First-principles data

LaAgSeTe (R-3m) was studied in DFT (r2SCAN), where its calculated minimum direct band gap equals 1.859 eV.
Within DFT (PBEsol), the (010) surface of Cd4HgSeTe4 (Cm) (6.8 Å film) is found to have a calculated minimum direct band gap of 1.335 eV.
Within DFT (r2SCAN), the NiRb₂Br₄Cl₂(101) surface (No. 139) (slab thickness = 17.3 Å) is found to have a calculated minimum direct band gap of 0.330 eV.
the Al₄InAs₃Sb₂(010) surface (No. 8) (slab thickness = 4.2 Å) was studied in hybrid DFT (HSE06), where its calculated minimum direct band gap equals 2.375 eV.
A sheet of WMoS3Se (Pmc21) (3 layers) was studied in optB88-vdW, where its calculated minimum direct band gap equals 1.022 eV.
the LiPF₆(110) surface (No. 225) (slab thickness = 12.9 Å) was studied in hybrid DFT (HSE06), where its calculated minimum direct band gap equals 9.443 eV.
Within HISS, the (010) surface of SiGe (P21/m) (5.9 Å film, hydrogen-capped) is found to have a calculated minimum direct band gap of 2.416 eV.
the BiLaO₄(001) surface (No. 15) (slab thickness = 10.3 Å) was studied in hybrid DFT (HSE06), where its calculated minimum direct band gap equals 2.344 eV.